Simulation summary

| formula | symmetry | functional | remark | result |
|---|---|---|---|---|
| L11 CoPt | - | PBE | doubtful: it includes the strain energy of another functional's geometry | energy relative to the CsCl type structure -123.5 meV/atom |
| NaP₂S₇V | C2 | PBE | - | largest spin moment on one atom 1.779 μB |